* HfN (P63/mmc), -1.6% uniaxial strain along [0001]: DFT-PBE mean transverse strain 0.296 %
* hexagonal BN (P-6m2): PET-OMat-S (machine-learned potential) (remark: doubtful: it includes the strain energy of another functional's geometry) energy relative to the P63/mmc structure 2572 meV/atom
* MoSeTe, ultrathin sheet: DFT-r2SCAN calculated band gap 0.00 eV
* monoclinic W4FeNiB4 (C2/m): revPBE calculated band gap 0.00 eV